Simulation summary

compound & case & functional & remark & result \\
\hline
clean Ru(0001) surface & band of the symmetric C-H stretch of CH3 bonded to In (2 modes per cell) at the reacting site after the step InMe3 → InMe2* + Me*, 1.0 nm² surface cell & rev-vdW-DF2 & the product may have lower forms & average length of the stretching bonds 1.100 Å \\
(2×1)-reconstructed Si(100) surface with each dimer atom capped by a single H & band of the C-C stretch of CH bonded to two C (mixed with the bend of CH bonded to two C; 2 modes per cell) at the reacting site after the step Si-H* + Ir(acac)3 → Si-Ir(acac)2* + Hacac, 1.2 nm² surface cell & DFT-PBEsol & the product may have lower forms & average length of the stretching bonds 1.403 Å \\
fluorinated monoclinic HfO2(-111), with 18.3 F per nm² & band of the Hf-F stretch of F bonded to two Hf (mixed with the skeletal bend at Hf bonded to four F and three O; skeletal bend at Hf bonded to three F and four O; the lower in wavenumber of 2 such; 3 modes per cell), 1.3 nm² cell & rev-vdW-DF2 & - & average length of the stretching bonds 2.300 Å \\
bare α-Al2O3(0001) & band of the C-H stretch of CH3 bonded to Si (the lower in wavenumber of 2 such; one mode per cell) at the reacting site after the step SiMe3Cl → SiMe3* + Cl*, 1.4 nm² cell & rev-vdW-DF2 & other bonds also changed, which the equation doesn't show; the product may have lower forms & average length of the stretching bonds 1.123 Å \\
amorphous SiO2 with 4.1 OH per nm² & band of the Si-O stretch of OH bonded to Si (mixed with the motion of the slab's own bonds; the lower in wavenumber of 2 such; one mode per cell) at the reacting site before the step O-H* + (O)2Hf(C5H5)(NMe2)* → (O)3Hf(C5H5)* + HNMe2 (earlier: HfCp(NMe2)3 binds at O-H and loses NMe2 as HNMe2, then the grafted group loses NMe2 as HNMe2 to another O-H), 1.5 nm² cell & DFT-PBEsol & one small patch, and a learned potential made the glass & average length of the stretching bonds 1.636 Å \\
pristine AlN(10-10) & band of the antisymmetric N-C stretch of CH3 bonded to N (mixed with the rock of CH3 bonded to N; the 2nd highest in wavenumber of 3 such; one mode per cell) at the reacting site after the step Hf(NMe2)4 → Hf(NMe2)3* + NMe2*, 0.9 nm² surface cell & DFT-PBEsol & the product may have lower forms & average length of the stretching bonds 1.461 Å \\
a-InGaZnO$_4$ terminated by OH at an areal density of 6.9 nm⁻² & band of the O-H stretch of weakly hydrogen-bonded OH bonded to two Zn (one mode per cell) at the reacting site before the step O-HfCl3* + H2O → O-HfCl2(OH)* + HCl (earlier: HfCl4 binds at O-H and loses Cl as HCl), 1.2 nm² surface cell & DFT-PBEsol & one small patch, and a learned potential made the glass; other bonds also changed, which the equation doesn't show & average length of the stretching bonds 0.978 Å \\
O-covered W(110) (2×1, 0.5 ML, threefold hollows) & band of the symmetric Si-C stretch of CH3 bonded to Si (one mode per cell) at the reacting site after the step SiMe3(NMe2) → SiMe3* + NMe2*, 1.1 nm² surface cell & rev-vdW-DF2 & the product may have lower forms & average length of the stretching bonds 1.870 Å \\
clean Ir(111) surface & band of the Ir-H stretch of IrH bonded to 9 Ir (one mode per cell) at the reacting site before the step C5H5* + H* → CpH (earlier: CpH dissociates at a bond to H), 1.0 nm² surface cell & r2SCAN+rVV10 & - & average length of the stretching bonds 1.593 Å; interatomic force constant along the bond axis, from the Cartesian Hessian 16.3 eV/Å² \\
β-Si3N4(0001) with 6.0 NH2 and 6.0 NH per nm² & band of the antisymmetric C-H stretch of CH3 bonded to O (4 modes per cell) at the reacting site after the step N-H* + SiPh(OMe)3 → N-SiPh(OMe)2* + MeOH, 1.5 nm² cell & DFT-PBEsol & the product may have lower forms & average length of the stretching bonds 1.106 Å \\
clean Mo(110) surface & band of the W-F stretch of F bonded to Mo and W (2 modes per cell) at the reacting site after the step WF6 → WF5* + F*, 1.1 nm² surface cell & r2SCAN+rVV10 & the product may have lower forms & average length of the stretching bonds 1.977 Å; interatomic force constant along the bond axis, from the Cartesian Hessian 12.8 eV/Å² \\
hydrogen-terminated germanium (111) with one hydrogen atom on every surface atom & band of the antisymmetric Hf-N stretch of N bonded to two C and Hf (mixed with the rock of CH3 bonded to N; symmetric N-C stretch of CH3 bonded to N; 2 modes per cell) at the reacting site after the step Ge-H* + Hf(NMe2)4 → Ge-Hf(NMe2)3* + HNMe2, 1.2 nm² surface cell & DFT-PBEsol & the product may have lower forms & average length of the stretching bonds 2.006 Å \\